Pb_Y (8-fold site) in Mn5Si3-type Y5Si3 (on 1 of 30 sublattice sites) was studied in DFT-PBEsol, where its density of states within about 0.4 eV of the Fermi level equals 0.687 states/eV per atom. Mg2GaPN4 (Pmn2_1, No. 31) was studied in DFT-PBEsol, where its static dielectric constant equals 9.2.